Simulation summary

RbK7H2Cl2Br4 [#8] by PBEsol -> enthalpy of mixing ΔH_mix from the P2/m end members K4HClBr2 and Rb4HClBr2 2.971 meV per atom
lutetium vanadate (LuVO4) [#15], point defect La(Lu), 1 in 4 by HSE06 (remark: doubtful: it includes the strain energy of another functional's geometry) -> substitution energy E_sub -0.1 eV